DFT results

## Co2NiCu (11-20) [R3m, No. 160], film 7.4 angstroms in thickness
GGA-PBEsol results
specific surface energy: 2.6 J m⁻²

## La3PAs2 (001) [Immm, No. 71], film 6.4 angstroms in thickness
r²SCAN results
specific surface energy: 1.3 J m⁻²

## NbNi3 (0001) [P6_3/mmc, No. 194], film 8.5 angstroms in thickness
PET-OMat-S (machine-learned potential) results
specific surface energy: 2.0 J m⁻²

## LaRuSbO6 [P312], (11-20) surface, 10.5 Å film
N12 results
remark: doubtful: it includes the strain energy of another functional's geometry
specific surface energy: 1.0 J m⁻²

## Rb4Au2O (010) [C2/m, No. 12], film 4.3 angstroms in thickness
vdW-DF-cx results
remark: doubtful: it includes the strain energy of another functional's geometry
specific surface energy: 0.3 J m⁻²

## BaRuP [P4/nmm], (100) surface, 6.0 Å film
HSEsol+SOC results
remark: doubtful: it includes the strain energy of another functional's geometry
specific surface energy: 1.1 J m⁻²

## tetragonal CePdAl3 (100), film 6.4 angstroms in thickness
HSE results
remark: doubtful: it includes the strain energy of another functional's geometry
specific surface energy: 1.5 J m⁻²

## Au3Sn4 [C2/m], (100) surface, 3.8 Å film
HSE results
remark: doubtful: it includes the strain energy of another functional's geometry
specific surface energy: 0.7 J m⁻²